Computed values

## Ga vacancy near the interface between Al2O3 and In0.5Ga0.5As(110), 1.0 Å into the In0.5Ga0.5As from interface 1, the upper (110) face of In0.5Ga0.5As against Al2O3, site bonded to 3 As + 1 O
HSE06 results
remark: one site in one model; this method missed its lab check
isotropic 75As hyperfine parameter at the most spin-polarized atom in charge state 0: 59.6 MHz

## H interstitial near the interface of pseudomorphic Al0.25Ga0.75As with GaAs(001), 5.7 Å deep in GaAs (interface 1), coordination 1 As + 1 Ga in charge state +1, 1 Ga in charge state -1
HSE06 results
remark: one site in one model; this method missed its lab check
isotropic 75As hyperfine parameter at the most spin-polarized atom in charge state 0: 305.1 MHz